DFT-r2SCAN predicts that LuFe2B2 (#139) has a magnetic moment per atom of 0.66 Bohr magnetons per atom.
r²SCAN+rVV10 predicts that RbCd4Bi2As (R-3m) has a magnetic moment per atom of 0.00 Bohr magnetons per atom.
DFT-HSE06 predicts that NaNbO2 (#194) has a magnetic moment per atom of 0.00 Bohr magnetons per atom.
rev-vdW-DF2 predicts that zinc imide (#29) has a magnetic moment per atom of 0.00 Bohr magnetons per atom.
DFT-r2SCAN predicts that SrCd3 (#194) has a magnetic moment per atom of 0.00 Bohr magnetons per atom.
DFT-PBEsol gives LiMgAgSn (#216) a magnetic moment per atom of 0.00 Bohr magnetons per atom.
r²SCAN+rVV10 predicts that Nb2O3Br4 (C2) has a magnetic moment per atom of 0.00 Bohr magnetons per atom.
DFT-r2SCAN predicts that Hg2GeSe2S2 (#5) has a magnetic moment per atom of 0.00 Bohr magnetons per atom.
DFT-r2SCAN predicts that Tl2ZrS3 (#11) has a magnetic moment per atom of 0.00 Bohr magnetons per atom.
DFT-r2SCAN gives BaGaSi (#191) a magnetic moment per atom of 0.00 Bohr magnetons per atom.
DFT-r2SCAN gives LaSbSe (#129) a magnetic moment per atom of 0.00 Bohr magnetons per atom.
DFT-r2SCAN gives Li2ZnZrO4 (#119) a magnetic moment per atom of 0.00 Bohr magnetons per atom.